Computed values

L12 Cu3Pt(111) slab, 8.5-Å-thick slab by GGA-PBEsol -> surface energy 1.74 J/m²
InWBa2O6 [#225], lanthanum incorporated on the barium sublattice, substitution level 1/8 by r²SCAN (remark: doubtful: the average over energy may be far from the value at the Fermi level itself, and can even change the other way) -> density of states within about 0.4 eV of the Fermi level 0.595 states/eV per atom
Zn2Ag8Sc [#12] by r²SCAN+SOC -> density of states within about 0.4 eV of the Fermi level 0.290 states/eV per atom
hexagonal YH3O3(0001) slab [#176], 8.7-Å-thick slab by LDA -> ionization energy 5.64 eV
AuMoTi2(110) slab [#123], 4.5-Å-thick slab by GGA-PBEsol -> work function 4.31 eV
MnAsSe2S2 [P-1] by MACE-MPA-0 (machine-learned potential) (remark: doubtful: it includes the strain energy of another functional's geometry) -> energy of mixing from MnAsSe4 and MnAsS4 in the C2/m structure -3.927 meV/atom
Ga9Zn3Sr [#2], neutral vacancy on the gallium sublattice (12-fold site), vs. pure elements, 26 atoms/cell by r²SCAN (remark: doubtful: a label or description may not fit the structure that was computed) -> formation energy 0.04 eV
Fe3Li3Cs3AsS5 [#1], dopants far apart by PBEsol0 (remark: doubtful) -> computed widest gap near the Fermi level 1.701 eV
La2SbSe [#166] by GGA-PBEsol -> lowest optical phonon at the zone centre (negative if imaginary) 99.74 cm⁻¹
ordered CdS0.6Te0.4(100) slab [#44], 4.3-Å-thick slab by PET-OMat-S (machine-learned potential) -> surface energy 0.20 J/m²
K5LiSbAs [R3m] by GGA-PBEsol -> volume 34.3 Å³ per atom
LaVN2 [P31], P substituting for N, 1 in 18 by r²SCAN -> lattice constant a 5.628 Å, lattice constant c 6.650 Å, mean distance from the doped site to its 2 nearest neighbours 2.224 Å, change in volume per atom 3.287 %
Rh2MoO6 [P42/mnm], (001) surface, 13.5 Å film by HSE (remark: doubtful) -> computed band gap 0.55 eV
AlZn3Sc4(11-20) slab [#166], 11.7-Å-thick slab by HSE -> work function 3.94 eV
GaInNAs(11-20) slab [#160], 7.4-Å-thick slab by HSE (remark: doubtful: it includes the strain energy of another functional's geometry) -> surface energy 0.18 J/m²
RhMn3La2P4 [#115] by r²SCAN -> density of states within about 0.4 eV of the Fermi level 0.757 states/eV per atom